Computed values

At the MACE-MPA-0+D3(BJ) (machine-learned potential) level, Hf2ZrSnS8 (space group P2/m) (+1.2% biaxial strain in the (001) plane) shows a strain energy of 3.330 meV/atom and a mean in-plane stress σ∥ (positive = tensile) of 1.962 GPa.